DFT (r2SCAN) run on Ti2IrAg (P4/mmm), on the lattice of Sc2IrAg (remark: without LO-TO splitting) finished: highest phonon wavenumber at q = 0 (without LO–TO splitting) = 236 cm⁻¹
DFT (r2SCAN) run on strontium aluminum telluride SrAl2Te4 (I422, No. 97), -2.25% biaxial strain in the (001) plane, other dimensions held (remark: without LO-TO splitting) finished: highest phonon wavenumber at q = 0 (without LO–TO splitting) = 355 cm⁻¹
PET-OMat-S (machine-learned potential) run on Sr4GeS5 (I4, No. 79), at 1 GPa (remark: without LO-TO splitting) finished: highest phonon wavenumber at q = 0 (without LO–TO splitting) = 254 cm⁻¹
PET-OMat-S (machine-learned potential) run on WRu2Co (P4/mmm) (remark: without LO-TO splitting) finished: highest phonon wavenumber at q = 0 (without LO–TO splitting) = 206 cm⁻¹
DFT-PBEsol run on ZnGeO3 (Amm2) (remark: without LO-TO splitting) finished: highest phonon wavenumber at q = 0 (without LO–TO splitting) = 821 cm⁻¹
DFT-PBEsol run on SnGe5C2 (R3m, No. 160), -0.75% biaxial strain in the (0001) plane (remark: without LO-TO splitting) finished: highest phonon wavenumber at q = 0 (without LO–TO splitting) = 873 cm⁻¹
r2SCAN+rVV10 run on Ge3S5Se (Cm), +1% biaxial strain in the (001) plane (remark: without LO-TO splitting) finished: highest phonon wavenumber at q = 0 (without LO–TO splitting) = 385 cm⁻¹
rVV10 run on HfTiSe4 (C2/m) (remark: without LO-TO splitting) finished: highest phonon wavenumber at q = 0 (without LO–TO splitting) = 246 cm⁻¹
rVV10 run on ScGeSe3 (Cmc21, No. 36), +1% biaxial strain in the (010) plane, other dimensions held (remark: without LO-TO splitting) finished: highest phonon wavenumber at q = 0 (without LO–TO splitting) = 252 cm⁻¹
DFT-PBEsol run on Ca2AuAg (P4/mmm) (remark: without LO-TO splitting) finished: highest phonon wavenumber at q = 0 (without LO–TO splitting) = 200 cm⁻¹
DFT-PBEsol run on CsTlTeSe4 (Cm, No. 8) (remark: without LO-TO splitting) finished: highest phonon wavenumber at q = 0 (without LO–TO splitting) = 238 cm⁻¹
PET-OMat-S (machine-learned potential) run on Cd4SSe3 (R3m, No. 160), +2% biaxial strain in the (0001) plane, other dimensions held (remark: without LO-TO splitting) finished: highest phonon wavenumber at q = 0 (without LO–TO splitting) = 246 cm⁻¹
DFT (r2SCAN) run on intermetallic VPtGa (F-43m, No. 216) (remark: without LO-TO splitting) finished: highest phonon wavenumber at q = 0 (without LO–TO splitting) = 228 cm⁻¹
DFT (r2SCAN) run on L10 FePt (remark: without LO-TO splitting) finished: highest phonon wavenumber at q = 0 (without LO–TO splitting) = 240 cm⁻¹
hybrid DFT (HSE06) run on VNi2Al (Fm-3m) (remark: without LO-TO splitting) finished: highest phonon wavenumber at q = 0 (without LO–TO splitting) = 336 cm⁻¹
DFT-PBEsol run on barium silver phosphide BaAg2P2 (I4/mmm, No. 139) (remark: without LO-TO splitting) finished: highest phonon wavenumber at q = 0 (without LO–TO splitting) = 347 cm⁻¹
CHGNet 0.3.0 (machine-learned potential) run on intermetallic V2Ni2PtPd (Pmm2, No. 25) (remark: without LO-TO splitting) finished: highest phonon wavenumber at q = 0 (without LO–TO splitting) = 211 cm⁻¹
PET-OMAD-S (machine-learned potential) run on lutetium titanium germanide LuTiGe4 (Amm2, No. 38) (remark: without LO-TO splitting) finished: highest phonon wavenumber at q = 0 (without LO–TO splitting) = 249 cm⁻¹
SOGGA run on ruthenium palladium silicide RuPdSi (F-43m, No. 216) (remark: without LO-TO splitting) finished: highest phonon wavenumber at q = 0 (without LO–TO splitting) = 380 cm⁻¹
DFT-PBEsol run on Sr4SbTe2Cl (I4/mmm, No. 139), +2.4% biaxial strain in the (100) plane (remark: without LO-TO splitting) finished: highest phonon wavenumber at q = 0 (without LO–TO splitting) = 147 cm⁻¹
r2SCAN+D3(BJ) run on HfSSe (P3m1), -1% biaxial strain in the (0001) plane (remark: without LO-TO splitting) finished: highest phonon wavenumber at q = 0 (without LO–TO splitting) = 328 cm⁻¹
PET-OMat-S (machine-learned potential) run on MnCo (Pmma), +1% biaxial strain in the (001) plane (remark: without LO-TO splitting) finished: highest phonon wavenumber at q = 0 (without LO–TO splitting) = 275 cm⁻¹
DFT (r2SCAN) run on rubidium vanadium bromide RbVBr6 (C2/m, No. 12), on the lattice of CsVBr6 (remark: without LO-TO splitting) finished: highest phonon wavenumber at q = 0 (without LO–TO splitting) = 227 cm⁻¹
DFT (r2SCAN) run on Ga3AlPSb3 (R3m, No. 160) (remark: without LO-TO splitting) finished: highest phonon wavenumber at q = 0 (without LO–TO splitting) = 422 cm⁻¹